| Compound | Case | Method | Activation energy Ea (reference: reactants adsorbed separately) [eV] |
|---|---|---|---|
| reaction Me-amd* + O* → CH3NC(CH3)NCH2* + OH* on Ru(10-15) | Me-amd: N,N'-dimethylacetamidinate | RPBE//rev-vdW-DF2 | 1.95 |